Calculated properties

Formula & Symmetry & Method & Result \\
\hline
lutetium monosilicate (Lu$_{2}$SiO$_{5}$) & P2$_{1}$/c & r2SCAN & field gradient Vzz (Si) 2.87 ×10²¹ V/m²; field gradient's asymmetry (Si) 0.86 \\
Ca$_{3}$Ag$_{2}$Al$_{7}$ & R-3m & r2SCAN & field gradient Vzz (Ag) -3.99 ×10²¹ V/m²; field gradient's asymmetry (Ag) 0.00 \\
Y$_{8}$Te$_{3}$Se$_{3}$S & R-3m & r2SCAN+rVV10 & field gradient Vzz (Te) 3.23 ×10²¹ V/m²; field gradient's asymmetry (Te) 0.76; field gradient Vzz (Se) -1.43 ×10²¹ V/m²; field gradient's asymmetry (Se) 0.45; field gradient Vzz (S) -0.81 ×10²¹ V/m²; field gradient's asymmetry (S) 0.00 \\
HgAl2TeSe3 & P1 & r2SCAN+rVV10 & field gradient Vzz (Te) -23.4 ×10²¹ V/m²; field gradient's asymmetry (Te) 0.37 \\
Ca$_{2}$AgSn$_{2}$ & P4/mbm & r2SCAN & field gradient Vzz (Ca) 2.06 ×10²¹ V/m²; field gradient's asymmetry (Ca) 0.03; quadrupole coupling size (Ca) 2.03 MHz; highest NQR line (Ca) 0.435 MHz; field gradient Vzz (Ag) 9.98 ×10²¹ V/m²; field gradient's asymmetry (Ag) 0.00 \\
EuYF$_{5}$ & C2/c & r2SCAN & field gradient Vzz (Eu) 8.75 ×10²¹ V/m²; field gradient's asymmetry (Eu) 0.38; quadrupole coupling size (Eu) 191 MHz; highest NQR line (Eu) 55.8 MHz; field gradient Vzz (Y) 5.43 ×10²¹ V/m²; field gradient's asymmetry (Y) 0.32 \\
CrV$_{2}$Te$_{4}$ & C2/m & r2SCAN & field gradient Vzz (Cr) -1.70 ×10²¹ V/m²; field gradient's asymmetry (Cr) 0.05; quadrupole coupling size (Cr) 6.16 MHz; highest NQR line (Cr) 3.08 MHz; field gradient Vzz (V) 1.45 ×10²¹ V/m²; field gradient's asymmetry (V) 0.10 \\
TlSeO$_{4}$ & R-3 & r2SCAN & field gradient Vzz (Se) -5.86 ×10²¹ V/m²; field gradient's asymmetry (Se) 0.00 \\
Ca2NiAl3 & R-3m & r2SCAN & field gradient Vzz (Ca) 0.33 ×10²¹ V/m²; field gradient's asymmetry (Ca) 0.00; quadrupole coupling size (Ca) 0.328 MHz; highest NQR line (Ca) 0.070 MHz; field gradient Vzz (Ni) 1.54 ×10²¹ V/m²; field gradient's asymmetry (Ni) 0.00 \\
V12Rh3Si & Pmmm & r2SCAN & field gradient Vzz (Si) -0.58 ×10²¹ V/m²; field gradient's asymmetry (Si) 0.69 \\
ScPd$_{4}$ & Imma & r2SCAN & field gradient Vzz (Sc) 0.73 ×10²¹ V/m²; field gradient's asymmetry (Sc) 0.23; quadrupole coupling size (Sc) 3.89 MHz; highest NQR line (Sc) 0.829 MHz \\
Sc$_{4}$Ag$_{2}$In$_{5}$ & P2/m & r2SCAN & field gradient Vzz (Ag) 11.3 ×10²¹ V/m²; field gradient's asymmetry (Ag) 0.52 \\